Relaxed structures from a DFT study of the gas-phase addition MoO2Br2 + HBr → MoO(OH)Br3

They can include metastable forms and fragments. Learned potentials proposed many of the starting structures.

A free molecule (3 Br, 1 H, 1 Mo and 2 O atoms, singlet), relaxed in ωB97X-D3(BJ):
7
pbc="F F F"
Mo -0.263 0.099 0.262
Br -2.102 -1.476 0.414
Br -1.645 1.561 -1.056
Br 1.058 -2.008 0.054
O 1.306 0.794 -0.412
H 1.893 0.378 -1.06
O -0.246 0.652 1.798
